DFT results

- LaYTa2O8 (C2): DFT-PBEsol transverse elastic wave velocity in the polycrystal 2.970 km s⁻¹, elastic-constant Debye temperature TD 422.5 K
- TiAgAl (P3m1, no. 156): DFT-PBE (remark: doubtful) transverse elastic wave velocity in the polycrystal 2.386 km s⁻¹, elastic-constant Debye temperature TD 310.9 K
- TiO2 (Pbcn, no. 60), keeping the GeO2 lattice: DFT-PBEsol transverse elastic wave velocity in the polycrystal 4.421 km s⁻¹, elastic-constant Debye temperature TD 706.8 K [experimental value: unstrained TiO2 (phase not stated): Debye temperature 760 K (limit as T approaches 0 K); unstrained TiO2 (rutile, P42/mnm): transverse speed of sound 5.076 km/s (single crystal, 298 K, Hill average from single-crystal constants, Brillouin scattering)]
- NiCuZn2 (Pmmm, no. 47): vdW-DF-cx transverse elastic wave velocity in the polycrystal 2.117 km s⁻¹, elastic-constant Debye temperature TD 311.0 K